At the r2SCAN meta-GGA level, tellurium replacing selenium (Te_Se) in La4 Pt1 S2 Se1 in P2/m, monoclinic (on 1 of 4 sublattice sites) shows an a of 7.435 angstrom, a b lattice parameter of 4.188 angstrom, a c-axis lattice parameter of 7.500 angstrom, an average distance from the dopant site to its 6 nearest neighbors of 3.152 angstrom and an atomic volume change ΔΩ/Ω0 of 1.262 %.

According to HSE06 hybrid DFT, tin replacing silicon (Sn_Si) (9-fold site) in Ba1 Rh6 Si4 in P-6m2, hexagonal (Sn doping level: 12.5%) has an average DOS within approximately ±0.4 eV of the Fermi level of 0.232 states/eV per atom.

According to HSE06 hybrid DFT, Mo1 O4 Sr1 in I4_1/amd, tetragonal has a calculated band-gap energy of 5.55 eV.

At the DFT (PBEsol) level, lead replacing indium (Pb_In) in In1 Mg1 O4 V1 in Imma, orthorhombic (on 1 of 4 sublattice sites) shows an average DOS within approximately ±0.4 eV of the Fermi level of 0.345 states/eV per atom, a degree of spin polarisation around EF of 98.33 %, a net spin magnetisation per cell of 7 Bohr magnetons and a highest spin moment of any atom of 1.638 Bohr magnetons.

According to r2SCAN meta-GGA, As1 Pd8 V2 in P-1, triclinic has an a of 4.130 angstrom, a b lattice parameter of 5.403 angstrom and a c-axis lattice parameter of 8.167 angstrom.

According to DFT-LDA, Hf3 Ir1 Mn2 in P4/mmm, tetragonal has a net magnetic moment μ of 0.00 μB/atom.

At the v2-sregTM level, the (110) Pd1 Ru1 Zr2 surface in P4/mmm, tetragonal (d_slab = 4.6 Å) shows an average DOS within approximately ±0.2 eV of the Fermi level of 0.729 states/eV per atom.

At the DFT (PBEsol) level, As1 B1 Ga2 N2 in Imm2, orthorhombic shows a compression modulus of 160 GPa.

At the DFT-LDA level, β-USi2 in P6/mmm shows a net magnetic moment μ of 0.42 μB/atom.

At the DFT (PBEsol) level, Ag2 Ti3 in I4/mmm, tetragonal shows an average DOS within approximately ±0.4 eV of the Fermi level of 1.096 states/eV per atom.

At the r2SCAN meta-GGA level, Cd2 Cu1 Mg1 O4 in Cmmm, orthorhombic (remark: doubtful) shows a hole eff. mass (directional harmonic avg.) of 0.798 mₑ.

At the HSE06 hybrid DFT level, the (010) surface of Mg5Rh6Bi in Cmmm (19.8 Å film) (remark: doubtful: it includes the strain energy of another functional's geometry) shows a surface energy γ of 1.75 J/m².

At the r2SCAN-L level, the (010) Al2 Ga1 P2 Sb1 surface in Cm, monoclinic (d_slab = 8.0 Å) (remark: doubtful: it includes the strain energy of another functional's geometry) shows a surface energy γ of 0.73 J/m².

At the DFT (PBEsol) level, the (100) ordered GaAs0.6Sb0.4 surface in I-4m2, tetragonal (d_slab = 4.1 Å) shows a calculated lowest direct band-gap energy E_dir of 0.872 eV. When GaAs0.6Sb0.4 (alloy, F-43m) is measured, the band gap is 0.95 eV (298 K, E0 transition; flash-evaporated films and bulk samples, optical measurement).

At the DFT (PBEsol) level, the (10-10) Cu1 Ga1 La1 surface in P-62m, hexagonal (d_slab = 12.2 Å) shows a work function Φ of 2.79 eV.

At the HSE06 hybrid DFT level, the (11-20) K1 Li1 S1 surface in P6_3/mmc, hexagonal (d_slab = 8.3 Å) shows an ionisation energy of 4.80 eV.